formula	symmetry	theory	bulk modulus B [GPa]
Ca2Mn2Si4O11(OH)4·2H2O	C2	r2SCAN+U	79
Mn1 Mo1 Ni2 P4	Pmm2	r²SCAN	164
TlIrO3	R-3	r2SCAN+rVV10	60
Au1 Ba3 Sr1	Cm	r²SCAN	12
Ba3 In4 Rh4	I-43m	r²SCAN	71
Ti4GaC2S	P-6m2	r²SCAN	165
Ba1 F7 V1	P2_1/m	r²SCAN	44
PbZrO4	I41md	r²SCAN	178
F1 O4 Rb3 Te1	P-43m	r²SCAN	28
Cu2 La1 Sb2 Sr1	P-3m1	r2SCAN+rVV10	66
silver sesquioxide	Fdd2	r²SCAN	95
Ba1 Cu1 F7 In1	C2/c	r²SCAN	53